L21 Co<sub>2</sub>MnGa, Zn atom occupying a Mn lattice site (ZnMn), 1 out of 8 / PBEsol / substitution energy 0.43 eV
MgRu<sub>2</sub>Ge<sub>2</sub> (space group P4/mbm, no. 127), Au atom occupying a Ru lattice site (AuRu), 1 out of 12 / HSE06 (remark: doubtful: it includes the strain energy of another functional's geometry) / substitution energy 1.61 eV
CoNi (space group P-3m1), (10-11) surface, 8.2 Å film / PBEsol / calculated band-gap energy 0.00 eV
double perovskite Sr<sub>2</sub>CuOsO<sub>6</sub>, (100) slab, thickness t = 8.0 Å / HSE06 / conduction band minimum below the vacuum level 4.22 eV
RbK3Cu2As2 (space group Pm) / DD-r2SCANH / calculated largest eigenvalue gap in the neighborhood of the Fermi level 2.275 eV / calculated energy gap between occupied and unoccupied states 2.275 eV
D019 WIr<sub>3</sub>, Rh atom occupying a W lattice site (RhW), 1 out of 6 / r2SCAN+SOC (remark: doubtful: it includes the strain energy of another functional's geometry) / substitution energy 1.72 eV
SrSc<sub>2</sub>O<sub>4</sub> (space group Cmcm, no. 63), Bi atom occupying a Sc lattice site (BiSc), 1 out of 12 / r2SCAN+rVV10 / substitution energy 7.17 eV
CaMgYZn (space group P4mm), (110) surface, 12.6 Å film / SCAN+rVV10 (remark: doubtful: it includes the strain energy of another functional's geometry) / surface energy 0.96 J/m2
BeCd4Te5 (space group Imm2), (100) surface, 8.9 Å film / PBEsol / calculated band-gap energy 1.65 eV
ZrCo<sub>5</sub> (space group F-43m, no. 216), neutral Co on the Zr site (CoZr), 24-atom host supercell / r2SCAN / DOS within ~0.4 eV of E<sub>F</sub> 1.082 states/eV per atom / spin polarization P close to the Fermi level -67.25 % / total spin moment per cell 33.77 μ_B / maximum local spin moment 1.958 μ_B
NiAs-type BaO (space group P6<sub>3</sub>/mmc, no. 194) / r2SCAN / cell length a 3.787 Å / unit cell dimension c 6.616 Å
PtSeTe (space group C2/m, no. 12), (010) slab, thickness t = 6.0 Å / PBEsol / surface energy 0.86 J/m2
Zn<sub>3</sub>In<sub>2</sub>Ge<sub>3</sub>N<sub>8</sub> (space group Pm, no. 6) / r2SCAN / cell length a 5.754 Å / b lattice parameter 3.235 Å / unit cell dimension c 10.69 Å
LaRuPdSi<sub>2</sub> (space group I-4m2, no. 119) / vdW-DF3-opt1 / DOS within ~0.4 eV of E<sub>F</sub> 0.564 states/eV per atom
Y<sub>2</sub>NCl<sub>3</sub> (space group Pbcn, no. 60), S atom occupying a Cl lattice site (SCl) (3-fold site), 1 out of 12 / HSE06 / calculated largest eigenvalue gap in the neighborhood of the Fermi level 2.888 eV / calculated energy gap between occupied and unoccupied states 1.487 eV / total spin moment per cell 1 μ_B / maximum local spin moment 0.741 μ_B
Mo<sub>5</sub>Ir<sub>4</sub>Rh (space group P4/mmm, no. 123), (110) slab, thickness t = 3.9 Å / HSE06 / E<sub>vac</sub> − E<sub>F</sub> 4.52 eV